Simulation summary

We ran HSE06 on r²SCAN geometries on calcium on the gallium sublattice at a threading screw dislocation with b = [0001] in hexagonal GaN in P63mc (screw dislocation, b = [0001], line parallel to b, lowest-energy core configuration found, 1 defect per 10.4 Å of dislocation length) (remark: not checked against measurements) and found that its most stable charge state at the dislocation core with the Fermi level at mid-gap is 0.00 e, its stable q (bulk site, E_F − E_V = E_g/2) is -1 e, its +1/0 charge-state transition energy at the dislocation core, referenced to the bulk valence band edge is 1.59 eV, its 0/-1 charge-state transition energy at the dislocation core, referenced to the bulk valence band edge is 1.81 eV, its bulk defect level (+1/0) above E_v is 0.03 eV and its bulk defect level (0/-1) above E_v is 0.25 eV.
We ran HSE06 on r²SCAN geometries on interstitial B at the Si core of the Frank partial of vacancy type in SiC in P63mc (4H polytype, Burgers vector 1/4[0001], line along ⟨11-20⟩, fault plane (0001), lowest core structure found, one defect per 12.3 Å of line) (remark: not checked against measurements) and found that its most stable charge state at the dislocation core with the Fermi level at mid-gap is 1 e, its stable q (bulk site, E_F − E_V = E_g/2) is 1 e, its +2/+1 charge-state transition energy at the dislocation core, referenced to the bulk valence band edge is 0.69 eV, its +1/0 charge-state transition energy at the dislocation core, referenced to the bulk valence band edge is 1.93 eV, its 0/-2 charge-state transition energy at the dislocation core, referenced to the bulk valence band edge is 1.96 eV and its bulk defect level (+3/+2) above E_v is 1.02 eV.